DFT results

Task: estimate the r2SCAN+rVV10 result for co-substituted layered hexagonal AlN (no buckling allowed) with Si at a cation fraction of 2.08% and C at an anion fraction of 2.08% (0 GPa, Al47SiCN47 quasirandom supercell, single configuration).
Answer: effective coordination number of Al 4.7, mean bond length of Al 1.946 Å, effective coordination number of Si 4.2, mean bond length of Si 1.844 Å, effective coordination number of N 4.7 and mean bond length of N 1.944 Å

Q: What does r2SCAN+rVV10 give for AlN in the zinc blende structure with As on 2.08% of anion sites (relaxed lattice, Al48N47As simulation cell)?
A: The effective coordination number of Al is 3.9, the mean bond length of Al is 1.897 Å, the effective coordination number of N is 4.0, the mean bond length of N is 1.896 Å, the effective coordination number of As is 4.0 and the mean bond length of As is 2.235 Å.

Task: estimate the r2SCAN+rVV10 result for aluminum-doped Hf0.25Zr0.75O2, monoclinic P21/c polymorph, 6.25% cation-site substitution, 1.56% of O sites vacant as compensation (0 GPa, Zr23Hf7Al2O63 quasirandom supercell, single configuration).
Answer: effective coordination number of Al 5.2, mean bond length of Al 1.921 Å, effective coordination number of Zr 6.5, mean bond length of Zr 2.130 Å, effective coordination number of Hf 6.7 and mean bond length of Hf 2.128 Å

Q: What does r2SCAN+rVV10 give for planar-constrained hexagonal h-AlN with 12.5% of the cations replaced by Sr and 12.5% by Zr (0 GPa, Al36Sr6Zr6N48 quasirandom supercell, single configuration)?
A: The effective coordination number of Al is 4.4, the mean bond length of Al is 1.970 Å, the effective coordination number of Zr is 4.6, the mean bond length of Zr is 2.114 Å, the effective coordination number of Sr is 4.8 and the mean bond length of Sr is 2.408 Å.

Q: What does r2SCAN+rVV10 give for rock salt AlN with P on 4.17% of the anion sites (stress-free, Al48P2N46 cell)?
A: The effective coordination number of Al is 5.8, the mean bond length of Al is 2.034 Å, the effective coordination number of N is 5.9, the mean bond length of N is 2.029 Å, the effective coordination number of P is 6.0 and the mean bond length of P is 2.226 Å.

Task: estimate the r2SCAN+rVV10 result for layered hexagonal (held flat) AlN with Ca on 16.7% of the cation sites and Hf on 16.7% of the cation sites (clamped to the wurtzite phase's (0001) plane at +1% biaxial strain, one quasi-random Al32Ca8Hf8N48 cell).
Answer: effective coordination number of Al 3.5, mean bond length of Al 1.878 Å, effective coordination number of Ca 4.6, mean bond length of Ca 2.219 Å, effective coordination number of Hf 4.3 and mean bond length of Hf 2.056 Å

Q: What does r2SCAN+rVV10 give for the antipolar Pbca phase of Hf0.5Zr0.5O2 with Al and Ta substituted on 6.25% and 6.25% of the cation sites, respectively (coherent with the (001) plane of the polar phase at 0% biaxial strain, in its own most stable orientation, one SQS supercell (Hf14Zr14Al2Ta2O64))?
A: The effective coordination number of Al is 5.5, the mean bond length of Al is 1.981 Å, the effective coordination number of Hf is 6.8, the mean bond length of Hf is 2.132 Å, the effective coordination number of Zr is 6.8 and the mean bond length of Zr is 2.144 Å.

Q: What does r2SCAN+rVV10 give for zinc blende AlN co-doped with 4.17% Li and 8.33% Hf on the cation sites (0 GPa, Al42Hf4Li2N48 quasirandom supercell, single configuration)?
A: The effective coordination number of Al is 3.9, the mean bond length of Al is 1.894 Å, the effective coordination number of Li is 3.9, the mean bond length of Li is 2.057 Å, the effective coordination number of Hf is 4.0 and the mean bond length of Hf is 2.029 Å.